Simulation summary

hybrid DFT (HSE06) run on SrAuAl2Ge [I4mm], at 1.5 GPa finished: theoretical band gap = 0.00 eV
DFT-PBEsol run on Co3N [P6322], -0.5% biaxial strain in the (11-20) plane (remark: doubtful) finished: net magnetic moment = 0.61 μB/atom
DFT (LDA) run on Mg2 S1 Se1 [P-4m2], uniaxial strain ∥ [100]: -3%, transverse dimensions constant (remark: doubtful) finished: hole mass (harmonic mean over directions) = 0.574 m_e
MVS run on C1 Ge1 La1 Zn2 [Cmcm], +1.6% (001) biaxial strain finished: density of states within about 0.2 eV of the Fermi level = 0.427 states/eV per atom
DFT-PBEsol run on YMnCuAs2 [I-4m2] (remark: not the ground state) finished: density = 7.011 g/cm³, mean distance to the nearest neighbour = 2.547 Å, lattice constant a = 3.847 Å, lattice constant c = 11.43 Å, mean distance from the As site to its 5 nearest neighbours = 2.492 Å
hybrid DFT (HSE06) run on Fe1 Rh2 S4 [P-1], uniaxially strained by -1% along [001] (remark: doubtful: the result may owe much to the strain of another method's geometry) finished: density of states within about 0.4 eV of the Fermi level = 0.139 states/eV per atom, largest spin moment on one atom = 1.730 μB
DFT (r2SCAN) run on C3 Si1 Ta1 V1 [P3m1] finished: density of states within about 0.2 eV of the Fermi level = 0.433 states/eV per atom
DFT-PBEsol run on Y6Fe4AgAu [I4/mmm] finished: bulk modulus = 73 GPa
EAM (force field) run on Fe2 Ni4 Pd1 Pt1 [P4/mmm] finished: shear modulus (Hill average) = 56.17 GPa, Young's modulus (Hill average) = 151.2 GPa, elastic constant C11 = 202.8 GPa, elastic constant C12 = 149.8 GPa, elastic constant C13 = 143.2 GPa, elastic constant C33 = 193.5 GPa
DFT (r2SCAN) run on Li2 O8 Ti3 Zn1 [P213], +0.8% (001) biaxial strain (remark: without LO-TO splitting) finished: highest zone-center phonon frequency = 729 cm-1
DSH run on C12H16CdN2S8 [C2/m] finished: theoretical band gap = 3.63 eV
DFT (r2SCAN) run on Ag2 Mg1 Se4 Te1 [Imma] finished: formation energy = -0.39 eV/atom